{"formula": "CaZnSi", "sg": "#194", "case": "(11-20) facet, 6.3 Å thick film", "xc": "r²SCAN", "surface energy γ [J m⁻²]": 1.31}
{"formula": "Ti8Ta", "sg": "#139", "case": "(110) facet, 18.4 Å thick film", "xc": "HSEsol", "remark": "doubtful: it includes the strain energy of another functional's geometry", "surface energy γ [J m⁻²]": 1.93}
{"formula": "chalcopyrite LiAlTe2", "case": "(110) facet, 15.7 Å thick film", "xc": "HSE", "surface energy γ [J m⁻²]": 0.37}
{"formula": "TiTa2Si2", "sg": "P4/mbm", "case": "(100) surface, 13.2 Å film", "xc": "r²SCAN", "surface energy γ [J m⁻²]": 3.00}
{"formula": "SrYCuSe3", "sg": "P21/m", "case": "(010) surface, 8.1 Å film", "xc": "WC", "remark": "doubtful: it includes the strain energy of another functional's geometry", "surface energy γ [J m⁻²]": 0.72}
{"formula": "Y4RuIr2", "sg": "R-3m", "case": "(0001) surface, 15.5 Å film", "xc": "PET-OMAD-S (machine-learned potential)", "surface energy γ [J m⁻²]": 0.86}
{"formula": "Hf2PtNiSi2", "sg": "#160", "case": "(11-20) facet, 8.3 Å thick film", "xc": "r²SCAN", "surface energy γ [J m⁻²]": 2.31}
{"formula": "Ti3VCN3", "sg": "#160", "case": "(11-20) facet, 7.4 Å thick film", "xc": "GGA-PBEsol", "surface energy γ [J m⁻²]": 3.08}
{"formula": "Ga5N2P2Sb", "sg": "#160", "case": "(11-20) facet, 7.3 Å thick film", "xc": "BEEF-vdW", "remark": "doubtful: it includes the strain energy of another functional's geometry", "surface energy γ [J m⁻²]": 0.23}
{"formula": "Cu2PS4", "sg": "#121", "case": "(101) facet, 13.8 Å thick film", "xc": "GGA-PBEsol", "surface energy γ [J m⁻²]": 0.31}
{"formula": "Y3AuZn2", "sg": "#123", "case": "(110) facet, 10.0 Å thick film", "xc": "r²SCAN", "surface energy γ [J m⁻²]": 1.13}
{"formula": "IrInO4", "sg": "#13", "case": "(001) facet, 5.3 Å thick film", "xc": "SCAN+rVV10", "remark": "doubtful: it includes the strain energy of another functional's geometry", "surface energy γ [J m⁻²]": 1.48}
{"formula": "BaTiRhP2", "sg": "#119", "case": "(100) facet, 7.9 Å thick film", "xc": "BEEF-vdW", "remark": "doubtful: it includes the strain energy of another functional's geometry", "surface energy γ [J m⁻²]": 1.34}
{"formula": "MgRh2Si", "sg": "#63", "case": "(001) facet, 17.5 Å thick film", "xc": "r²SCAN", "surface energy γ [J m⁻²]": 2.00}
{"formula": "CoGeTe", "sg": "#61", "case": "(001) facet, 11.0 Å thick film", "xc": "MACE-MPA-0 (machine-learned potential)", "surface energy γ [J m⁻²]": 0.43}
{"formula": "MgNi2P2", "sg": "#139", "case": "(100) facet, 9.6 Å thick film", "xc": "GGA-PBEsol", "surface energy γ [J m⁻²]": 1.24}